Computed values

## TS2 of HO2⁻-mediated oxidation of the Ga-P bond in the Ga(OH)2(H2O)-PH2 cluster (GaP model) in aqueous solution, 3 further explicit waters, etchant at 1 mol/L, multistep oxidation; at this point: Ga-P breaks and 2 H transfers
B3LYP-D4/C-PCM results
Ga-P distance (bond to the leaving group): 2.645 Å
magnitude of the imaginary frequency: 1159 cm-1